- Ca1 Lu1 Zn4 (space group F4̄3m): PET-OMat-S (machine-learned potential) lowest optical phonon at the zone centre (negative if imaginary) 95.91 cm⁻¹
- Co1 Zr2 (space group I4/mmm): LDA lowest optical phonon at the zone centre (negative if imaginary) 137.6 cm⁻¹
- Al1 N1 Sc2 (space group P6₃/mmc): MACE-MPA-0 (machine-learned potential) lowest optical phonon at the zone centre (negative if imaginary) 76.13 cm⁻¹
- Co1 Ga5 La1 (space group P4/mmm): HSE06 lowest optical phonon at the zone centre (negative if imaginary) 62.88 cm⁻¹
- Au1 La1 O2 (space group R3̄m), (0001) biaxial strain, ε∥ = +1.5%, ε⊥ = 0: HSE06 lowest optical phonon at the zone centre (negative if imaginary) 80.84 cm⁻¹
- Li1 O1 (space group P4₂/mnm), ε_[100] = +0.8%, uniaxial: BLYP lowest optical phonon at the zone centre (negative if imaginary) 137.7 cm⁻¹
- massicot (PbO), biaxial ε∥ = +1%, (100) plane: rVV10 lowest optical phonon at the zone centre (negative if imaginary) 17.49 cm⁻¹
- TiAgCo4 (space group F-43m): r²SCAN (remark: doubtful) lowest optical phonon at the zone centre (negative if imaginary) 134.3 cm⁻¹
- rock-salt BaO, biaxial ε∥ = +1.2%, (001) plane: LDA lowest optical phonon at the zone centre (negative if imaginary) 65.51 cm⁻¹, mean electronic relative permittivity 4.293, long-wavelength refractive index (mean over directions) 2.072, birefringence (extraordinary less ordinary index) 0.013; vs experiment: unstrained BaO (Fm-3m): refractive index 1.883 (extrapolated to infinite wavelength); unstrained BaO (rocksalt, Fm-3m): electronic permittivity 3.83
- Ti2InAl (space group P4/mmm): PBEsol lowest optical phonon at the zone centre (negative if imaginary) 116.2 cm⁻¹, resistivity from phonons at 300 K (in the basal plane) 15.24 μΩ cm, resistivity from phonons at 300 K (along c) 80.36 μΩ cm, electron-phonon coupling constant λ 0.322, electrons' mean free path at 300 K 5.694 nm
- Cu2 Rh1 W1 (space group P4/mmm): HSE06 lowest optical phonon at the zone centre (negative if imaginary) 108.0 cm⁻¹
- InSnSb (space group F-43m), on the lattice of AgSnSb: HSE06 lowest optical phonon at the zone centre (negative if imaginary) 115.0 cm⁻¹
- La1 Lu1 Se3 (space group Pnma): PBEsol lowest optical phonon at the zone centre (negative if imaginary) 28.35 cm⁻¹, mean electronic relative permittivity 8.661, long-wavelength refractive index (mean over directions) 2.943
- Ge2 Si2 W1 Zr1 (space group P4mm): PET-OMAD-S (machine-learned potential) lowest optical phonon at the zone centre (negative if imaginary) 123.0 cm⁻¹
- ZrTiIr6 (space group P4/mmm): PET-MAD-S 1.6 (machine-learned potential) lowest optical phonon at the zone centre (negative if imaginary) 107.0 cm⁻¹
- ordered NaIn₀.₅Ga₀.₅Se₂ (space group I4̄2m): PET-MAD-S 1.6 (machine-learned potential) lowest optical phonon at the zone centre (negative if imaginary) 53.08 cm⁻¹